Computed values

Task: estimate the PBE+D3(BJ) result for Ca₃Ga₂O₅Cl₂ in I4/mmm, No. 139 (uniaxial [110] strain of +1%).
Answer: volume 14 Å³/atom

Q: What does PW91 give for HfNb in Pm3̄m, No. 221 (remark: doubtful: it includes the strain energy of another functional's geometry)?
A: The energy relative to the CuPt type structure is -91.11 meV/atom.

Q: What does EAM (force field) give for Fe₃Co₂Ni in P3̄m1, No. 164?
A: The shear modulus (Hill average) is 59.23 GPa, the Young's modulus (Hill average) is 158.9 GPa, the elastic constant C11 is 294.2 GPa, the elastic constant C12 is 120.9 GPa, the elastic constant C13 is 86.87 GPa and the elastic constant C33 is 330.0 GPa.

Task: estimate the DFT (LDA) result for a nanosheet of GeBiSbS₄ (strained +0.5% along both in-plane axes) (remark: doubtful).
Answer: electron affinity 5.1 eV